Calculated properties

When O$_{31}$Se$_{16}$ [No. 5] is calculated with r²SCAN+rVV10, the volume is 14.7 A^3/atom.
We ran r²SCAN+rVV10 on Bi$_4$Ca$_{10}$O$_3$ [No. 139] and found that its K$_0$ is 49 GPa.
When ordered Ta$_{0.5}$Nb$_{0.5}$C [No. 194] is calculated with DFT (PBEsol), the shear modulus G is 223 GPa and the Young's modulus E is 547 GPa.
When NbRbSSe [No. 186] is calculated with r²SCAN+rVV10, the shear modulus G is 45 GPa and the Young's modulus E is 112 GPa.